First-principles data

Q: What does r2SCAN+rVV10 give for monoclinic Rb2H2Te in C2/c, monoclinic?
A: The principal EFG component Vzz at the Rb site is 0.99 ×10²¹ V/m², the rubidium electric field gradient (EFG) asymmetry parameter is 0.08, the absolute value of the nuclear quadrupole coupling constant of rubidium is 3.19 MHz, the highest Rb NQR frequency is 1.60 MHz, the principal EFG component Vzz at the H site is 3.08 ×10²¹ V/m² and the hydrogen electric field gradient (EFG) asymmetry parameter is 0.00.

Task: estimate the r2SCAN result for KNaNbOF5 in P4/nmm.
Answer: pressure coefficient of the band gap dE_g/dP 7.8 meV/GPa, theoretical derivative of the band gap with respect to ln V -0.27 eV, theoretical rate of change of the minimum vertical gap with the natural logarithm of volume -0.36 eV and inverse volume compressibility 34.8 GPa

Task: estimate the r2SCAN result for tetragonal ScCo4P2 in P42/mnm, tetragonal.
Answer: elastic modulus c11 297 GPa, elastic modulus c12 159 GPa, elastic modulus c13 115 GPa, elastic modulus c33 337 GPa, elastic modulus c44 109 GPa and elastic modulus c66 129 GPa

Q: What does r2SCAN give for tetragonal Ba2PdZn4Ge3 in P-4m2, tetragonal?
A: The formation energy is -0.5 eV atom⁻¹.

Q: What does r2SCAN give for Pd8Ge2S in C2/m?
A: The hyperbolic window width is 0.00 eV and the average imaginary part of the interband relative permittivity (800–2500 nm) is 30.

Task: estimate the r2SCAN+rVV10 result for monoclinic BPN3H9 in P21/c, monoclinic.
Answer: energy above the convex hull 88 meV/atom, energy of cohesion 3.56 eV atom⁻¹ and mass per unit volume 1.26 g/cm³
Experiment gives it a density of 1.13 g/cm³ (single crystal, X-ray density, X-ray diffraction).

Q: What does r2SCAN give for Ca2Cu3ZnSi4 in P-4m2?
A: The Re(ε) at 633 nm is 2.4 and the optical dielectric constant (imaginary part, 633 nm) is 13.

Task: estimate the HSE06 result for LiInF4 in Pbcn.
Answer: theoretical energy gap 6.6 eV